Calculated properties

[hybrid DFT (HSE06)] bixbyite In₂O₃ (Ia3̄, cubic), copper atom occupying an indium lattice site, charge +1, spin 3/2, on the In site with 6 O at a mean 2.18 Å, about C1 symmetry, nucleus: In with 6 O at 2.11 to 2.26 Å, 3.97 Å from the atom with the most spin (remark: the ground state is unsure): indium-115 quadrupole coupling constant eQV_zz/h = -135 MHz, η_EFG = 0.38, N↑ − N↓ in the atom's Voronoi cell = -0.007 electrons, PAW-sphere s spin population of the atom = -0.006 electrons, p contribution to the site's PAW-sphere spin magnetisation = -0.006 electrons, d-orbital spin population in the atom's PAW sphere = 0.002 electrons